Simulation summary

formula	symmetry	case	theory	remark	formation energy [eV per atom]	experiment
palladium nickel silicide (Pd$_4$Ni$_2$Si$_3$)	Amm2, #38	-	DFT (PBE)	doubtful: it includes the strain energy of another functional's geometry	-0.59	-
Bi$_3$SeTe$_2$	P3m1, #156	-	PBE+D3	-	-0.25	-
lead hafnium zirconium sulfide (Pb$_2$HfZrS$_6$)	Pmc2$_1$, #26	-	WC	doubtful: it includes the strain energy of another functional's geometry	-1.17	-
Bi$_3$O$_4$S$_2$Sc	Amm2, #38	-	WC	doubtful: it includes the strain energy of another functional's geometry	-1.48	-
Pd$_2$S$_3$Te	P2$_1$, #4	-	optB88-vdW	doubtful: it includes the strain energy of another functional's geometry	-0.26	-
CNTiZr	P4/mmm, #123	-	DFT (LDA)	doubtful: it includes the strain energy of another functional's geometry	-1.45	-
As$_2$GaIn$_5$N$_4$	Cm, #8	-	MACE-MPA-0 (machine-learned potential)	-	0.00	-
molybdenum rhenium sulfide (MoReS$_4$)	Cm, #8	-	SevenNet-0 (machine-learned potential)	doubtful: it includes the strain energy of another functional's geometry	-0.61	-
HfPSbTi	P6$_3$mc, #186	-	PET-OMat-S (machine-learned potential)	-	-0.94	-
Al$_3$As$_4$In$_3$P$_2$	C222, #21	-	DFT (r2SCAN)	doubtful: it includes the strain energy of another functional's geometry	-0.51	-
strontium iron arsenide (SrFe$_2$As$_2$)	I4/mmm, #139	-	DFT (PBE)	doubtful	-0.51	-
Cu-Zn-Pd compound Cu$_3$Zn$_2$Pd	P$\bar{3}$m1, #164	-	DFT (PBEsol)	-	-0.16	-
La-Cu-Ni compound LaCu$_3$Ni$_2$	Cmmm, #65	-	SCAN	doubtful: it includes the strain energy of another functional's geometry	-0.22	LaCu3Ni2 (P6/mmm): formation enthalpy -107.5 kJ/mol (298 K)
Mo-Co-Ni-Cu compound MoCoNiCu	I$\bar{4}$m2, #119	-	DFT (PBE)	-	0.11	-
AlAsGa$_3$In$_2$P$_5$	Cm, #8	-	DFT (PBEsol)	-	-0.33	-
Ge2HfSiN4O2	P1	-	DFT (PBEsol)	-	-1.27	-
SSb$_6$Se$_4$Te$_4$	Cm, #8	free-standing 2D crystal, number of layers: 1	r2SCAN+D3(BJ)	-	-0.16	-
As$_3$BGaIn$_4$P$_3$	Cm, #8	-	WC	doubtful: it includes the strain energy of another functional's geometry	-0.12	-
calcium niobium titanium oxide (Ca$_2$NbTiO$_6$)	P4/mmm, #123	-	r2SCAN+rVV10	doubtful: it includes the strain energy of another functional's geometry	-3.29	-
GdLaO$_2$S	P3m1, #156	-	DFT (PBE)	-	-3.16	-
Sn3PtS2Se6	-	sheet	TPSS	doubtful: it includes the strain energy of another functional's geometry	-0.40	-
Ag$_8$O$_3$S	F$\bar{4}$3m, #216	-	DFT (PBE)	-	-0.06	-
Ge3Si3N8	C2	-	WC	doubtful: it includes the strain energy of another functional's geometry	-0.62	-
Br$_2$H$_4$MnO$_2$	C2/m, #12	-	revTPSS	not the ground state; doubtful: it includes the strain energy of another functional's geometry	-0.88	-